Calculated properties

At the rev-vdW-DF2 level, the surface reaction AlH(CH₃)₂(ad) → AlH(CH₃)(ad) + CH₃(ad) on Al-terminated RuAl(100) after deposition of 14.9 Al atoms/nm² (1.07 nm² cell) (remark: the barrier may be too high, as the path starts above the reactants' lowest state; the layer is metastable; further bonds break past the saddle) shows a Al-C distance in the transition state (breaking bond) of 2.71 Å, a magnitude of the transition state's imaginary frequency (rigid slab) of 93 cm-1, a net Bader charge on the adsorbate in the transition state of -1.17 e and a zero-point correction to the forward barrier of -0.01 eV. At the rev-vdW-DF2 level, the elementary step Al(CH₃)₂Cl* + * → Al(CH₃)Cl* + CH₃* on Rh(100) (remark: it probably has a faster way to split; the saddle is mainly another motion than the bond's breaking) shows a Al-C distance in the transition state (breaking bond) of 2.39 Å, a magnitude of the transition state's imaginary frequency (rigid slab) of 50 cm-1, a net Bader charge on the adsorbate in the transition state of 0.57 e and a zero-point correction to the forward barrier of 0.00 eV. According to rev-vdW-DF2, the surface reaction Al(CH₃)₃(ad) → Al(CH₃)₂(ad) + CH₃(ad) on Al-terminated Al₃Ta(110) after deposition of 17.2 Al atoms/nm² (1.4 nm² cell) (remark: the surface itself rearranges) has a Al-C distance in the transition state (breaking bond) of 3.03 Å, a magnitude of the transition state's imaginary frequency (rigid slab) of 46 cm-1, a net Bader charge on the adsorbate in the transition state of -0.29 e and a zero-point correction to the forward barrier of 0.00 eV.